Calculated properties

1. Si(100)-(2×1), with one H on each dimer atom, band of the C-C stretch of CH bonded to two C and Hf (2 modes per cell) at the reacting site after the step Si-H* + HfCp(NMe2)3 → Si-Hf(C5H5)(NMe2)2* + HNMe2, 1.2 nm² cell: rev-vdW-DF2 (remark: the product may have lower forms) intensity-weighted mean harmonic frequency 1360 cm^-1
2. α-cristobalite SiO2(101) with 4.9 single silanols per nm², band of the torsion of OH bonded to Si (one mode per cell) at the reacting site after the step O-HfCl3* + N2H4 → O-HfCl2(NHNH2)* + HCl (earlier: HfCl4 binds at O-H and loses Cl as HCl), 1.6 nm² cell: rev-vdW-DF2 (remark: such values missed their lab check in r2SCAN+rVV10; the product may have lower forms) band position (harmonic approximation) 759 cm^-1